WTiV2O8 [P2/m, monoclinic], uniaxial [001] strain of -1.5% / GGA-PBE / electronic density of states near the Fermi level (within about 0.4 eV) 0.470 states/eV per atom / spin polarisation of the electronic states near the Fermi level 78.69 % / largest local spin magnetic moment μ_spin 1.391 μB / strain energy 1.235 meV/atom / uniaxial stress σ (positive in tension) -2.266 GPa
ordered W0.5Mo0.5O2 [P-3m1, trigonal] / PET-MAD-S 1.6+D3(BJ) (machine-learned potential) / G_Hill 59.22 GPa / VRH Young's modulus 145.6 GPa / single-crystal elastic constant C11 483.6 GPa / single-crystal elastic constant C12 124.7 GPa / single-crystal elastic constant C13 1.54 GPa / single-crystal elastic constant C33 43.81 GPa